Simulation summary

## anatase TiO2 [I41/amd], +2.4% uniaxial strain along [001]
HSE06 hybrid DFT results
calculated Eg^dir: 4.044 eV
experiment: unstrained TiO2 (anatase, I41/amd): smallest direct gap 3.5 eV